dissociation step *Si(CH3)2(OH) → *Si(CH3)(OH) + *CH3 on the (110) facet of Mo / harmonic transition-state theory on optB88-vdW//rev-vdW-DF2 (remark: the same calculation in rev-vdW-DF2 missed its lab check on barriers) / lg(k_fwd/s⁻¹) at 200 °C 6.8 / lg(k_fwd/s⁻¹) at 300 °C 7.8 / lg(k_fwd/s⁻¹) at 400 °C 8.6 / base-10 logarithm of the per-site reverse rate constant in s⁻¹ at 300 °C and unit coverages 4.9